Simulation summary

At the ωB97M-V//ωB97X-D3(BJ) level, the gas-phase ligand exchange HfI4 + GeH4 → HfHI3 + GeH3I (remark: not checked against measurements) shows a molar reaction enthalpy Δ_rH at T = 298 K of 108.9 kJ mol⁻¹, a ΔG of reaction at 100 °C and 1 bar of 94.1 kJ mol⁻¹, a ΔG of reaction at 200 °C and 1 bar of 89.2 kJ mol⁻¹, a ΔG of reaction at 300 °C and 1 bar of 84.2 kJ mol⁻¹ and a ΔG of reaction at 400 °C and 1 bar of 79.0 kJ mol⁻¹.
According to PW6B95-D3(BJ)//ωB97X-D3(BJ), the gas-phase ligand exchange Cu(hfac)(cod) + BH3 → CuH(cod) + BH2OC(CF3)(CHC(CF3)(O)) (cod: 1,5-cyclooctadiene, hfac: hexafluoroacetylacetonate) (remark: not checked against measurements) has an enthalpy of the singlet transition state for step 2 of 2 relative to the separated reactants at 298 K of 72.6 kJ mol⁻¹.
At the DD-PBE0 on HSE06 geometries level, a defect pair of vanadium substituting for silicon and a carbon vacancy defect in 4H-silicon carbide (4H polytype, charge -2, spin 1/2, on the hexagonal site of C and the quasi-cubic site of Si, about Cs symmetry, nucleus: Si with 3 C at 1.91 to 1.92 Å and 1 V at 2.49 Å, 2.49 Å from the atom with the most spin) (remark: the isotropic part lacks core polarization) shows a ²⁹Si isotropic hyperfine coupling constant of 100 MHz and an A_dip(²⁹Si) (A∥ = A_iso + 2A_dip) of 7.48 MHz.
At the ωB97M-V/SMD//B3LYP-D4 level, hydrolytic cleavage of the hafnium–oxygen bond of the HfO2 model compound Hf(OH)3-OHf(OH)3 by H2O in an aqueous medium (no further explicit waters, etchant at 1 mol/L, hydrolysis) (remark: this method missed its lab check; the metal has fewer neighbors than in many solids, so may react far more easily than its film; the metal may hold too few waters; ωB97M-V's barriers on metals are below measured ones; forms with a further bridge, which can be much lower, were left out) shows a gas-phase electronic contribution to ΔG‡ at 25 °C of 88.0 kJ mol⁻¹, a continuum solvation contribution to ΔG‡ at 25 °C of -29.7 kJ mol⁻¹, a zero-point energy contribution to the Gibbs free energy of activation at 25 °C of -5.1 kJ mol⁻¹, a finite-temperature enthalpy correction to the Gibbs free energy barrier (without ZPVE) at 25 °C of -1.4 kJ mol⁻¹ and a ΔG‡ − ΔH‡ at 25 °C (entropic term, −TΔS‡) of 0.8 kJ mol⁻¹.
According to r2SCAN meta-GGA, interstitial O near the Al2O3–GaAs(001) interface (Ga-terminated GaAs) (2.4 Å into the GaAs from interface 2, the lower cation-terminated (001) face of GaAs against Al2O3, bonded to 1 As + 1 Ga at charge 0, bonded to 4 Ga at charge -2) (remark: one site in one model; a metastable level in HSE06; its depth differs with its charge; the same calculation in HSE06 missed its lab check) has a -1/-2 CTL relative to the GaAs VBM of 0.03 eV.
At the r²SCAN ΔSCF on r²SCAN+rVV10 geometries level, an Al atom (in CH3Al; bonded to C, and to 3 Co of the surface) of reacted AlMeCl2 (split into CH3Al (on Co) and 2 × Cl (on Co)) on bare Co(0001) surface (coverage 1.19 per nm²) (remark: not checked against measurements; other products may be lower) shows a core-level Al 2p3/2 binding-energy shift (relative to Al bonded to C and 2 Cl in gaseous AlMeCl2, after adding the adsorbate-free surface's work function) of -4.03 eV, an initial-state part of the Al 2p3/2 shift (relative to Al bonded to C and 2 Cl in gaseous AlMeCl2, after adding the adsorbate-free surface's work function) of -0.54 eV and a final-state (screening) part of the Al 2p3/2 shift (relative to Al bonded to C and 2 Cl in gaseous AlMeCl2, after adding the adsorbate-free surface's work function) of -3.49 eV.
According to r2SCAN meta-GGA, diffusion of interstitial oxygen in niobium carbide (NbC) (space group #225) (at rest O takes a site of C and pushes that atom out, at the highest saddle for diffusion in three dimensions, O next to 4 C and 3 Nb) has a lower local-mode energy ħω_⊥ of oxygen transverse to the path (frozen host) of 76 meV and a higher O vibrational frequency ħω normal to the jump path in a rigid host lattice of 76 meV.
According to ωB97X-D3(BJ), gaseous Mg(NH2)(NHtBu) (name: amido(tert-butylamido)magnesium) has a zero-point energy of 4.405 eV.
At the DD-r²SCAN level, the sulfur-vacancy pair (SO–VO) in monoclinic gallium oxide (on the O site with 3 Ga neighbours at a mean 1.91 Å and the O site with 3 Ga neighbours at a mean 1.87 Å, net spin 1 μB at charge +1 and 0 μB at charge 0, in a metastable form at charge +1) (remark: one charge is never the lowest (negative U)) shows a mass-weighted structural difference ΔQ = (Σ m_i ΔR_i²)^½ between charge states +1 and 0 of 3.64 amu^½ Å and a maximum ionic displacement between the +1 and 0 charge states of 0.29 Å.
At the rev-vdW-DF2 on r²SCAN+rVV10 geometries level, the reaction Hf-O + NH3 → Hf-NH2 + H-O of one molecule with one Hf-O bond in HfAl2O5 glass (mean over 2 typical bonds) (remark: barely checked against measurements; a learned potential made the glass; probably about 0.2 eV too low, to judge by coupled cluster on molecules; the search is unsure in glasses with a metal; the molecule may have easier ways to react; at some sites the attacked bond doesn't fully break) shows a saddle-point energy (isolated molecule + pristine glass taken as zero) of 2.64 eV.
At the DFT-LDA level, polar orthorhombic (Pca21) HfO2 with Ti on 12.5% of the cation sites ((001) film at -2% biaxial strain, one quasi-random Hf28Ti4O64 cell, uniform polarization reversal through the tetragonal structure) (remark: the same calculation in r2SCAN+rVV10 missed its lab check; the tetragonal structure is distorted; real films switch at far lower fields) shows an intrinsic coercive field for forward switching, from the steepest slope of the energy path of 19.5 MV/cm and a backward intrinsic coercive field (maximum-slope estimate from the switching path) of 26.7 MV/cm.
According to optB88-vdW//rev-vdW-DF2, the dissociation of (CH3)3CNH2* into (CH3)3CNH* and H* on the Al-terminated Al3Ta(110) surface precovered with 17.2 Al atoms/nm² (1.4 nm² cell) (remark: the same calculation in rev-vdW-DF2 missed its lab check on clean surfaces' barriers) has a forward activation barrier from the adsorbed reactant of 1.14 eV, a reverse activation barrier from the separately adsorbed products of 1.57 eV, an E_TS relative to the gas-phase reactant of 0.07 eV and a transition-state destabilization relative to the clean surface, both energies referenced to the gas (positive = less stable) of 0.10 eV.
At the r²SCAN on HSE06 geometries level, the aluminum-silicon pair (AlY–SiY) in cubic yttrium oxide (space group #206) (charge 0, spin 1/2, on the Y site with 6 O at a mean 2.28 Å and the Y site with 6 O at a mean 2.28 Å, about C1 symmetry, nucleus: O with 4 Y at 2.22 to 2.30 Å, 4.18 Å from the atom with the most spin) (remark: this charge is never the stable one; the sign means little, as η is near 1) shows an eQV_zz/h at the ¹⁷O nucleus of -0.81 MHz.
According to PBEsol on r²SCAN geometries, chromium substituting for tantalum (CrTa) in ditantalum nitride (Ta2N) (space group #162) (remark: not checked against measurements) has a dissolution energy of Cr with elemental bulk Cr and Ta as reference states of 1.51 eV.
At the DD-RSH-CAM level, silicon substituting for bismuth (SiBi) in alpha-bismuth telluride (remark: spin-orbit coupling matters here, and is left out; this method missed its lab check) shows a (-/+) defect level above the top of the valence band of 0.22 eV and a (-/+) defect level below the bottom of the conduction band of 0.48 eV.
At the rev-vdW-DF2//r²SCAN+rVV10 level, the reaction O-H* + AlCl3 → O-AlCl2* + HCl (first ligand exchange) on OH-covered bixbyite In2O3(111), bridging OH site density 3.4 per nm² (1.78 nm² cell) (remark: r2SCAN+rVV10 missed its lab check on barriers; the saddle may be that of another motion) shows an activation energy from the adsorbed state of 1.12 eV, a TS energy vs. separated reactants of -1.69 eV, an E_b,rev from an intermediate state of 0.34 eV and an overall barrier height, largest energy difference between any state and a later, higher one, counting desorption of 1.39 eV.
At the DFT-LDA level, polar orthorhombic (Pca21) Hf0.25Zr0.75O2 with Y on 6.25% of the cation sites and compensating vacancies on 1.56% of the O sites (stress-free, one quasi-random Zr23Hf7Y2O63 cell, single domain, axis 1 the long one and 3 along the polarization as counted from fluorite) (remark: not checked against measurements) shows a stiffness matrix element C44 of 83 GPa, a stiffness matrix element C55 of 83 GPa and a stiffness matrix element C66 of 118 GPa.
According to harmonic transition-state theory on r²SCAN+rVV10//rev-vdW-DF2, the reaction Ru(Me-amd)(CO)2* → Ru(Me-amd)(CO)* + CO* on Al/Ru-terminated RuAl(110) (Me-amd: N,N'-dimethylacetamidinate) (remark: the same calculation in rev-vdW-DF2 missed its lab check on barriers; an earlier saddle may be higher; the slab's lower magnetic state isn't used) has a log10(k_1/s⁻¹), forward step, T = 200 °C of 9.9, a log10(k_1/s⁻¹), forward step, T = 300 °C of 10.2, a log10(k_1/s⁻¹), forward step, T = 400 °C of 10.5 and a log10 of the backward rate constant in site⁻¹ s⁻¹ at 300 °C and unit coverages of 8.6.
According to PBEsol on r²SCAN geometries, an extra Ag atom in porous organosilicate glass (SiCOH) with two methyl groups to three Si (charge +1, mean over cells) (remark: not checked against measurements; the glass is a bond-switching model; a lower path may be missing) has a diffusion barrier for 10 Å of travel starting at the global-minimum site of 0.75 eV.
At the r²SCAN ΔSCF on r²SCAN+rVV10 geometries level, an O atom (in C7H9O3Ru; bonded to 2 O) of the adsorbed product of the step O-Ru(EtCp)* + O3 → O-Ru(EtCpO3)* (earlier: Ru(EtCp)(dmpd) binds at O-H and loses dmpd as Hdmpd; dmpd = 2,4-dimethylpentadienyl) on α-cristobalite SiO2(101) surface with 4.9 single silanol groups per nm² (coverage 0.61 per nm²) (remark: its lab check passed, but had no case like this; the product may have lower forms) shows an O 1s initial-state shift vs. the substrate line of 2.85 eV.
At the r2SCAN meta-GGA level, LiF (space group Fm-3m) (in shear on (111) along [11-2], other stresses relaxed) (remark: past the first instability in r2SCAN) shows a separation of the lithium–fluorine neighbours most extended by the load when sheared to 21% strain of 2.141 Å, a separation of the lithium–fluorine neighbours most extended by the load when sheared to 24.5% strain of 2.172 Å, a separation of the lithium–fluorine neighbours most extended by the load when sheared to 28% strain of 2.206 Å, a separation of the lithium–fluorine neighbours most extended by the load when sheared to 31.5% strain of 2.240 Å, a separation of the lithium–fluorine neighbours most extended by the load when sheared to 35% strain of 2.276 Å and a separation of the lithium–fluorine neighbours most extended by the load when sheared to 38.5% strain of 2.313 Å.
At the r²SCAN+rVV10 with HSE06 band edges level, ruthenium substituting for gallium (RuGa) in ordered Ga0.5Al0.5Sb (space group #115) (an ordered alloy, with the pure elements as reservoirs) (remark: not checked against measurements) shows a defect formation energy at mid-gap of 2.39 eV and an energetically most favorable charge state, Fermi level halfway between VBM and CBM of 1 e.
At the r2SCAN meta-GGA level, N-site As at a perfect (undissociated) screw dislocation in boron nitride (BN) (space group #216) (Burgers vector 1/2⟨110⟩, line along ⟨110⟩, lowest core structure found, one defect per 10.2 Å of line) (remark: not checked against measurements) shows a charge transition level ε(0/-2) at the dislocation core, relative to the bulk VBM of 3.63 eV and a (+1/0) transition level above the bulk valence band maximum for the defect in bulk material of 0.36 eV.
At the HSE06 ΔSCF level, an added O atom (bonded to 4 Hf at 2.02 to 2.59 Å; 2.8 Å into the amorphous HfO2 from the interface) at interstitial O (charge -2; 2.8 Å into the amorphous HfO2 from the interface) in a stack of all-amorphous HfO2-on-SiO2 stack (remark: atoms' shifts narrowly missed their lab check; one small model of the interface; includes a wider rearrangement of the stack; atoms move off their sites) shows a ΔE_B(O 1s) referenced to the average line position inside the a-HfO2 layer without the defect of -1.07 eV.